Computed values

DFT (r2SCAN) gives CaMgAg in Cmcm a Drude plasma energy ħΩ_p of 5.17 eV, a vF,rms of 7.09 ×10⁵ m/s, an interconnect figure of merit ρλ of 14.0 ×10⁻¹⁶ Ω m², a lowest plasma frequency ωp of 4.32 eV, a maximum plasma energy ħω_p of 6.27 eV and a product of resistivity and electron mean free path along the most favourable axis of 10.7 ×10⁻¹⁶ Ω m².
r2SCAN+rVV10 predicts that rhombohedral Zr2CBi2 in R-3m, rhombohedral has a Drude plasma energy ħΩ_p of 5.32 eV, a vF,rms of 8.65 ×10⁵ m/s, an interconnect figure of merit ρλ of 15.9 ×10⁻¹⁶ Ω m², a lowest plasma frequency ωp of 1.48 eV, a maximum plasma energy ħω_p of 6.43 eV and a product of resistivity and electron mean free path along the most favourable axis of 11.1 ×10⁻¹⁶ Ω m².
DFT (r2SCAN) gives ScNi3CuB in P6/mmm a Drude plasma energy ħΩ_p of 4.48 eV, a vF,rms of 4.44 ×10⁵ m/s, an interconnect figure of merit ρλ of 11.9 ×10⁻¹⁶ Ω m², a lowest plasma frequency ωp of 3.73 eV, a maximum plasma energy ħω_p of 5.69 eV and a product of resistivity and electron mean free path along the most favourable axis of 8.49 ×10⁻¹⁶ Ω m².
DFT (r2SCAN) predicts that cubic YTaFe4 intermetallic in F-43m, cubic has a Drude plasma energy ħΩ_p of 3.63 eV, a vF,rms of 3.60 ×10⁵ m/s, an interconnect figure of merit ρλ of 14.1 ×10⁻¹⁶ Ω m² and a spin polarization of the current of 23 %.
DFT (r2SCAN) predicts that tetragonal neptunium osmium silicide NpOs2Si2 in I4/mmm, tetragonal has a Drude plasma energy ħΩ_p of 3.75 eV, a vF,rms of 4.37 ×10⁵ m/s, an interconnect figure of merit ρλ of 16.3 ×10⁻¹⁶ Ω m², a lowest plasma frequency ωp of 3.36 eV, a maximum plasma energy ħω_p of 4.42 eV and a product of resistivity and electron mean free path along the most favourable axis of 12.4 ×10⁻¹⁶ Ω m².
DFT (r2SCAN) gives hexagonal HfRhAl intermetallic in P-62m, hexagonal a Drude plasma energy ħΩ_p of 3.45 eV, a vF,rms of 3.77 ×10⁵ m/s, an interconnect figure of merit ρλ of 17.8 ×10⁻¹⁶ Ω m², a lowest plasma frequency ωp of 2.55 eV, a maximum plasma energy ħω_p of 4.76 eV and a product of resistivity and electron mean free path along the most favourable axis of 10.4 ×10⁻¹⁶ Ω m².
DFT (r2SCAN) gives tetragonal Ca4LaGa5 intermetallic in P4/mmm, tetragonal a Drude plasma energy ħΩ_p of 5.03 eV, a vF,rms of 7.05 ×10⁵ m/s, an interconnect figure of merit ρλ of 14.5 ×10⁻¹⁶ Ω m², a lowest plasma frequency ωp of 4.51 eV, a maximum plasma energy ħω_p of 5.27 eV and a product of resistivity and electron mean free path along the most favourable axis of 13.4 ×10⁻¹⁶ Ω m².
DFT (r2SCAN) predicts that VW2Pt8 in C2/m has a Drude plasma energy ħΩ_p of 2.24 eV, a vF,rms of 1.78 ×10⁵ m/s, an interconnect figure of merit ρλ of 19.7 ×10⁻¹⁶ Ω m², a lowest plasma frequency ωp of 1.92 eV, a maximum plasma energy ħω_p of 2.54 eV and a product of resistivity and electron mean free path along the most favourable axis of 15.6 ×10⁻¹⁶ Ω m².
DFT (r2SCAN) predicts that orthorhombic Ba4Cu3Au intermetallic in Pmm2, orthorhombic has a Drude plasma energy ħΩ_p of 3.11 eV, a vF,rms of 4.15 ×10⁵ m/s, an interconnect figure of merit ρλ of 23.1 ×10⁻¹⁶ Ω m², a lowest plasma frequency ωp of 2.50 eV, a maximum plasma energy ħω_p of 3.51 eV and a product of resistivity and electron mean free path along the most favourable axis of 19.0 ×10⁻¹⁶ Ω m².
r2SCAN+rVV10 gives MgBi in C2/m a Drude plasma energy ħΩ_p of 6.48 eV, a vF,rms of 12.2 ×10⁵ m/s, an interconnect figure of merit ρλ of 14.6 ×10⁻¹⁶ Ω m², a lowest plasma frequency ωp of 2.29 eV, a maximum plasma energy ħω_p of 8.57 eV and a product of resistivity and electron mean free path along the most favourable axis of 8.30 ×10⁻¹⁶ Ω m².
DFT (r2SCAN) predicts that tetragonal magnesium zirconium manganese germanide MgZrMn2Ge2 in P4mm, tetragonal has a Drude plasma energy ħΩ_p of 0.96 eV, a vF,rms of 1.61 ×10⁵ m/s, an interconnect figure of merit ρλ of 96.0 ×10⁻¹⁶ Ω m², a lowest plasma frequency ωp of 0.96 eV, a maximum plasma energy ħω_p of 0.97 eV and a product of resistivity and electron mean free path along the most favourable axis of 94.8 ×10⁻¹⁶ Ω m².
DFT (r2SCAN) predicts that orthorhombic strontium ruthenium silicide SrRu2Si2 in Fddd, orthorhombic has a Drude plasma energy ħΩ_p of 1.77 eV, a vF,rms of 3.31 ×10⁵ m/s, an interconnect figure of merit ρλ of 55.7 ×10⁻¹⁶ Ω m², a lowest plasma frequency ωp of 1.30 eV, a maximum plasma energy ħω_p of 2.35 eV and a product of resistivity and electron mean free path along the most favourable axis of 33.4 ×10⁻¹⁶ Ω m².
DFT (r2SCAN) gives PtCu5Zn4 in C2/m a Drude plasma energy ħΩ_p of 6.94 eV, a vF,rms of 8.85 ×10⁵ m/s, an interconnect figure of merit ρλ of 9.52 ×10⁻¹⁶ Ω m², a lowest plasma frequency ωp of 6.64 eV, a maximum plasma energy ħω_p of 7.17 eV and a product of resistivity and electron mean free path along the most favourable axis of 8.92 ×10⁻¹⁶ Ω m².
DFT (r2SCAN) gives tetragonal CaPd6Au2 intermetallic in P4_2/mnm, tetragonal a Drude plasma energy ħΩ_p of 3.66 eV, a vF,rms of 3.24 ×10⁵ m/s, an interconnect figure of merit ρλ of 14.5 ×10⁻¹⁶ Ω m², a lowest plasma frequency ωp of 3.65 eV, a maximum plasma energy ħω_p of 3.67 eV and a product of resistivity and electron mean free path along the most favourable axis of 13.5 ×10⁻¹⁶ Ω m².
DFT (r2SCAN) gives hexagonal Sc3RhPd2Sn3 intermetallic in P-62m, hexagonal a Drude plasma energy ħΩ_p of 2.83 eV, a vF,rms of 4.54 ×10⁵ m/s, an interconnect figure of merit ρλ of 29.0 ×10⁻¹⁶ Ω m², a lowest plasma frequency ωp of 0.82 eV, a maximum plasma energy ħω_p of 4.75 eV and a product of resistivity and electron mean free path along the most favourable axis of 10.6 ×10⁻¹⁶ Ω m².
DFT (r2SCAN) gives orthorhombic Ag4AuBi intermetallic in Pmma, orthorhombic a Drude plasma energy ħΩ_p of 5.11 eV, a vF,rms of 9.34 ×10⁵ m/s, an interconnect figure of merit ρλ of 18.3 ×10⁻¹⁶ Ω m², a lowest plasma frequency ωp of 4.54 eV, a maximum plasma energy ħω_p of 5.77 eV and a product of resistivity and electron mean free path along the most favourable axis of 14.3 ×10⁻¹⁶ Ω m².